Simulation summary

Cl4 Cs3 Rb1 in Im-3m, No. 229 | PBE (remark: doubtful: it includes the strain energy of another functional's geometry) | mixing energy relative to RbCl and CsCl in the Pm-3m structure: 5.929 meV per atom